Simulation summary

Calculations on CuRb5As2 (R-3m) with HSE12s yield a theoretical Eg^dir of 1.338 eV.

Calculations on Al4GaInSb4P2 (Cm) (keeping the InGaAl4Sb4As2 lattice) with revM11 yield a theoretical Eg^dir of 5.306 eV.

With r²SCAN, we obtain for HgZn5S6 (P1) a theoretical Eg^dir of 1.888 eV.

Calculations on Cd5MgS3Te3 (Cm) with PBEsol yield a theoretical Eg^dir of 0.646 eV.

With LDA, we obtain for CH7N7O4 (Pc) ((001) plane strained biaxially by +3.6%, remaining dimensions unchanged) a theoretical Eg^dir of 2.488 eV.

With HSE06+D3(BJ), we obtain for C28H16N2 (C2/c) (remark: doubtful: the cell isn't fully relaxed) a theoretical Eg^dir of 2.233 eV.

Calculations on C22H14N2O2S (C2/c) (ε_biax = -0.8% in the (100) plane) with HSE06+D3(BJ) yield a theoretical Eg^dir of 2.487 eV.

With HSE06+D3, we obtain for stibnite antimony sulfide (Pnma) ([001], [010] shear strain component = +2.25%) a theoretical Eg^dir of 2.002 eV, an E(ε) − E(0) of 1.170 meV/atom and a shearing stress (τ) of 0.682 GPa. In the lab, unstrained Sb2S3 (Pnma) shows a smallest direct gap of 1.72 eV (single crystal, direct, optical absorption).

With HSE06+D3(BJ), we obtain for Mo3SSe5 (Cm) a theoretical Eg^dir of 1.934 eV.

Calculations on Mg2SiSe4 (P-3m1) with HSE06 yield a theoretical Eg^dir of 2.243 eV and a median of the energy distribution of optical transitions of 7.044 eV.

With MN12-SX, we obtain for AuLaO2 (Pnnm) (ε_biax = +1.5% in the (010) plane) a theoretical Eg^dir of 3.552 eV.

With GW (G₀W₀@PBEsol), we obtain for Sr2OTe (P4/nmm) (under 4 GPa) a theoretical Eg^dir of 2.954 eV and a median of the energy distribution of optical transitions of 7.049 eV.